La-V co-doped m-ZrO₂ (P21/c), 3.12 cat% La and 3.12 cat% V, fully relaxed Zr₃₀LaVO₆₄ supercell, one special quasi-random structure | HSE06 on r²SCAN+rVV10 geometries (remark: not checked against measurements) | relative energy with respect to the ferroelectric Pca2_1 phase: -48.0 meV per formula unit
antipolar orthorhombic (Pbca) Hf0.5Zr0.5O2 with Al on 3.12% of the cation sites and P on 3.12% of the cation sites, stress-free, one quasi-random Hf15Zr15AlPO64 cell | r²SCAN+rVV10 (remark: not checked against measurements) | relative energy with respect to the ferroelectric Pca2_1 phase: 0.4 meV per formula unit
monoclinic P21/c HfO₂ with 18.8% cation-site Eu doping and 4.69% of O sites vacant for charge compensation, fully relaxed Hf₂₆Eu₆O₆₁ supercell, one special quasi-random structure | HSE06 on r²SCAN+rVV10 geometries (remark: not checked against measurements; the polar phase is strongly distorted; a more distorted form of the stress-free polar phase is lower) | relative energy with respect to the ferroelectric Pca2_1 phase: -51.1 meV per formula unit
antipolar orthorhombic (Pbca) HfO₂ with La on 6.25% of the cation sites and compensating vacancies on 1.56% of the O sites, the dopants filling adjacent cation planes in turn normal to the polar phase's b axis, Hf₃₀La₂O₆₃ cell at its equilibrium lattice parameters | DFT (PBEsol) (remark: not checked against measurements) | relative energy with respect to the ferroelectric Pca2_1 phase: -14.4 meV per formula unit
antipolar orthorhombic (Pbca) Hf0.25Zr0.75O2 with Ti on 3.12% of the cation sites, stress-free, one quasi-random Zr24Hf7TiO64 cell | DFT (PBEsol) (remark: not checked against measurements) | relative energy with respect to the ferroelectric Pca2_1 phase: -11.3 meV per formula unit
P21/c monoclinic ZrO₂ with 6.25% Al and 3.12% Si cation-site substitution and 1.56% compensating O-site vacancies, fully relaxed Zr₂₉Al₂SiO₆₃ supercell, one special quasi-random structure | HSE06 on r²SCAN+rVV10 geometries (remark: not checked against measurements; the polar phase is strongly distorted; the monoclinic phase is strongly distorted) | relative energy with respect to the ferroelectric Pca2_1 phase: -50.6 meV per formula unit
antipolar o-ZrO₂ (Pbca) with 6.25% of cation sites occupied by Sc and 3.12% by W, fully relaxed Zr₂₉Sc₂WO₆₄ supercell, one special quasi-random structure | HSE06 on r²SCAN+rVV10 geometries (remark: not checked against measurements) | relative energy with respect to the ferroelectric Pca2_1 phase: -4.6 meV per formula unit
antipolar orthorhombic (Pbca) HfO2 with Tb on 12.5% of the cation sites and compensating vacancies on 3.12% of the O sites, stress-free, one quasi-random Hf28Tb4O62 cell | r²SCAN+rVV10 (remark: not checked against measurements) | relative energy with respect to the ferroelectric Pca2_1 phase: -4.3 meV per formula unit